NaAgCdF4 (sodium silver cadmium fluoride) (#74) / r²SCAN / field gradient Vzz (Na) 0.82 ×10²¹ V/m² / field gradient's asymmetry (Na) 0.40 / quadrupole coupling size (Na) 2.05 MHz / highest NQR line (Na) 1.05 MHz / field gradient Vzz (Ag) -3.94 ×10²¹ V/m² / field gradient's asymmetry (Ag) 0.95